Simulation summary

Al$_3$Ca$_2$ in Fdd2, no. 43 was studied in r²SCAN, where its density of states within about 0.2 eV of the Fermi energy equals 0.458 states/eV per atom.
PdZn$_2$Zr$_2$ in P4/mbm, no. 127 was studied in OFR2, where its density of states within about 0.2 eV of the Fermi energy equals 0.732 states/eV per atom.
Within PBEsol, Mg$_5$Pd in P4/mmm, no. 123 is found to have a density of states within about 0.2 eV of the Fermi energy of 0.347 states/eV per atom.
an AlCu$_{11}$(10$\bar{1}$0) slab in P$\bar{6}$2m, no. 189 (film thickness 7.6 Å) was studied in BEEF-vdW (remark: doubtful), where its density of states within about 0.2 eV of the Fermi energy equals 0.386 states/eV per atom.
Within BEEF-vdW, InNi$_8$ in I4/mmm, no. 139 is found to have a density of states within about 0.2 eV of the Fermi energy of 1.507 states/eV per atom, a spin polarization ratio near the Fermi energy of -67.61 % and a largest local spin magnetic moment μ$_{spin}$ of 0.458 μ_B.
a P$_2$YZr(10$\bar{1}$0) slab in R$\bar{3}$m, no. 166 (film thickness 6.6 Å) was studied in HSE06, where its density of states within about 0.2 eV of the Fermi energy equals 0.477 states/eV per atom.
Within vdW-DF-C09, the (100) surface of ScNi2Ge2 in I4/mmm (5.8 Å film) is found to have a density of states within about 0.2 eV of the Fermi energy of 0.742 states/eV per atom.
Within r²SCAN, the (100) surface of TaMo in C2/m (15.9 Å film) (remark: doubtful) is found to have a density of states within about 0.2 eV of the Fermi energy of 0.648 states/eV per atom.
Within PBEsol, an AgCrTe$_2$(11$\bar{2}$0) slab in R$\bar{3}$m, no. 166 (film thickness 3.9 Å) (remark: doubtful) is found to have a density of states within about 0.2 eV of the Fermi energy of 0.393 states/eV per atom.
Within HSE06, an IrPtSc$_2$(110) slab in P4/mmm, no. 123 (film thickness 9.1 Å) (remark: doubtful) is found to have a density of states within about 0.2 eV of the Fermi energy of 0.532 states/eV per atom.
an InMgZn(11$\bar{2}$0) slab in P$\bar{6}$m2, no. 187 (film thickness 11.6 Å) was studied in r2SCAN+SOC, where its density of states within about 0.2 eV of the Fermi energy equals 0.374 states/eV per atom.
Within HSEsol, a NZnZr$_3$(110) slab in Cmcm, no. 63 (film thickness 6.4 Å) is found to have a density of states within about 0.2 eV of the Fermi energy of 0.767 states/eV per atom.
Within PBEsol, MoW$_5$ in C2/m, no. 12 is found to have a density of states within about 0.2 eV of the Fermi energy of 0.490 states/eV per atom.
an ordered Sn$_{0.4}$Si$_{0.2}$Ge$_{0.4}$(110) slab in C2/m, no. 12 (film thickness 9.7 Å) was studied in r²SCAN (remark: doubtful), where its density of states within about 0.2 eV of the Fermi energy equals 0.444 states/eV per atom.
Within PBEsol, a (110) slab of Ba$_5$GaMg$_4$ (thickness ≈ 9 Å, indexed as {110} in the underlying cubic cell, Ge substituted for the outermost Ga) is found to have a density of states within about 0.2 eV of the Fermi energy of 1.083 states/eV per atom.
The (10-11) surface of Y3Se2 in R-3c (8.5 Å film) was studied in HSE06, where its density of states within about 0.2 eV of the Fermi energy equals 0.619 states/eV per atom.
Al$_2$IrMg$_4$Pt in P$\bar{6}$m2, no. 187 was studied in r²SCAN, where its density of states within about 0.2 eV of the Fermi energy equals 0.415 states/eV per atom.
Within PBEsol, an Al$_3$Ge$_2$La$_3$Rh(10$\bar{1}$0) slab in P$\bar{6}$2m, no. 189 (film thickness 18.7 Å) is found to have a density of states within about 0.2 eV of the Fermi energy of 0.490 states/eV per atom.
a C$_2$Nb$_2$Ta(11$\bar{2}$0) slab in R$\bar{3}$m, no. 166 (film thickness 6.3 Å) was studied in HSEsol+SOC, where its density of states within about 0.2 eV of the Fermi energy equals 0.468 states/eV per atom.
A (010) slab of Ir$_2$Ta (approximately 12 Å thick, with Au on the outermost Ir sites) was studied in r²SCAN, where its density of states within about 0.2 eV of the Fermi energy equals 0.526 states/eV per atom.
Within MS1, a 2D sheet of Co$_2$NiTe$_6$ in P$\bar{3}$1m, no. 162 (1L) (remark: doubtful: the k-mesh, or the interpolation on it, may be too coarse) is found to have a density of states within about 0.2 eV of the Fermi energy of 0.333 states/eV per atom.
an As$_2$LaMg$_2$(11$\bar{2}$0) slab in P$\bar{3}$m1, no. 164 (film thickness 10.9 Å) was studied in r2SCAN+SOC, where its density of states within about 0.2 eV of the Fermi energy equals 0.394 states/eV per atom.
a Mo$_3$NbW(100) slab in I4mm, no. 107 (film thickness 7.9 Å) was studied in HSE06, where its density of states within about 0.2 eV of the Fermi energy equals 0.685 states/eV per atom.
A (10$\bar{1}$0) slab of Co$_3$SnTa$_2$ (around 13 Å in thickness, indices relative to the ordered structure's axes, outermost Co exchanged for Ir) was studied in vdW-DF3-opt2, where its density of states within about 0.2 eV of the Fermi energy equals 1.208 states/eV per atom.